Computed values

With PET-OMat-S (machine-learned potential), we obtain for a neutral vacant Al site (site 1 of 2) in trigonal Al2Ga3InN6 [P3m1, No. 156] (36-atom cell, from the pure elements) a formation energy of 8.39 eV.